DFT results

crystal; symmetry; case; functional; remark; surface energy σ [J m⁻²]; experiment
CuCoS2 (copper cobalt sulfide); R-3m, rhombohedral; (11-20) slab, 11.6 Å thick film; PBEsol; -; 0.79; -
Nb2WMo8 intermetallic; C2/m, monoclinic; (001) slab, 20.4 Å thick film; PBEsol; -; 3.44; -
Ba2CoN2 (barium cobalt nitride); C2/m, monoclinic; (010) slab, 8.4 Å thick film; PBEsol; -; 0.62; -
SrZn2AlSi (strontium zinc aluminum silicide); I4mm, tetragonal; (100) slab, 8.5 Å thick film; HSE06; doubtful: it includes the strain energy of another functional's geometry; 0.95; -
TiTaWAl intermetallic; P4mm, tetragonal; (110) slab, 9.2 Å thick film; optB88-vdW; doubtful: it includes the strain energy of another functional's geometry; 2.34; -
Pd2NiAu intermetallic; R-3m, rhombohedral; (11-20) slab, 4.1 Å thick film; r2SCAN+rVV10; doubtful: it includes the strain energy of another functional's geometry; 1.95; -
Mg6RhAg2; P-3m1; (10-10) surface, 8.0 Å film; vdW-DF; doubtful: it includes the strain energy of another functional's geometry; 0.90; -
Pt; Fm-3m; (111) surface, 9.0 Å film; r2SCAN+SOC; -; 1.67; Pt (Fm-3m): mean surface energy 2.28 J/m² (solid at melting point)
Nb4SiBi2(101) slab; I4/mcm, tetragonal; 11.1 Å thick film; PET-OMat-S (machine-learned potential); -; 1.39; -
Ti6C3N2; C2/m; (110) surface, 13.0 Å film; PET-OMat-S (machine-learned potential); -; 2.44; -
ordered Mg0.4Zn0.6S(100) slab; Imm2, orthorhombic; 5.8 Å thick film; HSE06; -; 0.56; -
BaIn3Bi intermetallic; I4mm, tetragonal; (100) slab, 9.8 Å thick film; LDA; doubtful: it includes the strain energy of another functional's geometry; 0.51; -
Pt3Pd7 intermetallic; C2/m, monoclinic; (100) slab, 13.7 Å thick film; HSE06; doubtful: it includes the strain energy of another functional's geometry; 1.78; -
Ta5Mo2 intermetallic; R-3m, rhombohedral; (0001) slab, 19.5 Å thick film; HSE06; doubtful: it includes the strain energy of another functional's geometry; 3.62; -
Ni4ZnO5 (nickel zinc oxide); C2/m, monoclinic; (100) slab, 8.5 Å thick film; HSE06; "not the ground state; doubtful: it includes the strain energy of another functional's geometry"; 3.77; -
RhCu2Al3 intermetallic; P-3m1, trigonal; (11-20) slab, 8.4 Å thick film; SOGGA; doubtful: it includes the strain energy of another functional's geometry; 1.63; -
FeSi-type PdGa(001) slab; -; 9.8 Å thick film; r2SCAN; -; 1.18; -
In2TiF6 (indium titanium fluoride); C2/m, monoclinic; (010) slab, 3.8 Å thick film; r2SCAN; -; 0.20; -
BaY3Ru intermetallic; P63/mmc, hexagonal; (10-10) slab, 13.4 Å thick film; PET-OMAD-S (machine-learned potential); -; 0.36; -
Nb4GeC2Sb; P-6m2; (11-20) surface, 8.2 Å film; r2SCAN; -; 2.12; -
NbMoN; P4/nmm; (100) surface, 12.3 Å film; r2SCAN; -; 3.23; -
RuRhAl2; Fm-3m; (110) surface, 8.4 Å film; MACE-MPA-0 (machine-learned potential); -; 2.28; -
V9Ir intermetallic; C2/m, monoclinic; (010) slab, 6.3 Å thick film; SevenNet-0 (machine-learned potential); -; 2.71; -
Ti5TaCo4 intermetallic; P4/mmm, tetragonal; (110) slab, 8.3 Å thick film; MACE-MPA-0 (machine-learned potential); -; 1.86; -